Simulation summary

Formula; Case; Functional; Remark; Result
otherwise clean GaAs(001)-β2(2×4); reaction CH3* + H* → CH4(g) (recombinative desorption) at a threefold atom at the trench's edge and the dimer atom that it bears (Ga-CH3 and As-H), 2.55 nm² cell; rev-vdW-DF2//r²SCAN+rVV10; "not checked against measurements; the surface rearranged as it relaxed"; "reaction energy to the separated products -0.17 eV; E_rxn, adsorbed final state, no desorption -0.34 eV; energy of desorption of the gaseous product 0.17 eV"
reaction Ru(CH3NC(CH3)NCH2)(Me-amd)* → Ru(Me-amd)* + CH3NC(CH3)NCH2* on Al-terminated RuAl(100); Me-amd: N,N'-dimethylacetamidinate; rev-vdW-DF2; this method puts whole depositions too far uphill; energy change of the surface reaction, each species adsorbed on its own 0.49 eV